La2N2S (C2/c)
functional: r2SCAN meta-GGA
electron polaron coupling constant α: 1.03
electron polaron binding energy: 44 meV
polaron effective mass m*p (electron): 0.59 m_e
hole Fröhlich parameter αh: 1.45
polaronic binding energy of a hole: 63 meV
hole-polaron mass m_pol: 1.1 m_e